At the r2SCAN meta-GGA level, MgCdSSe in #156 shows an a-axis lattice constant of 4.173 Å, a cell length c of 6.816 Å, a volumetric mass density of 4.003 g/cm³, a mean nearest-neighbour distance of 2.531 Å, a shortest Se nearest-neighbour distance of 2.579 Å and a distance from selenium to the furthest atom in its first coordination sphere of 2.619 Å. According to optB88-vdW, In5GaAl2O12 in #1 (+2% (100) biaxial strain) has a calculated lowest direct band-gap energy E_dir of 1.934 eV. At the DFT-LDA level, Ta2W2Ag in #139 (remark: doubtful: it includes the strain energy of another functional's geometry) shows a ΔHf of 0.24 eV/atom. According to WC, ZrGe2O6 in P-31m (remark: doubtful) has an electron effective mass of 0.85 mₑ. At the r2SCAN0+SOC level, BaVBiO6 in #149 shows a calculated lowest direct band-gap energy E_dir of 3.380 eV. At the HSE12s level, Hg4SnPb3S4 in #156 (remark: doubtful: it relaxed to a cell whose proportions differ from the given one's by over 8%) shows a calculated band gap of 0.81 eV. According to SevenNet-l3i5 (machine-learned potential), L1₂-ordered Pt3Ag (ε_biax = +2.4% in the (001) plane, all other strains zero) has a lowest ω_opt(Γ) (< 0 if imaginary) of 80.54 cm^-1. At the optB88-vdW level, Cu2VS4 in P-42m (remark: without LO-TO splitting) shows a top zone-centre optical mode of 457 cm^-1.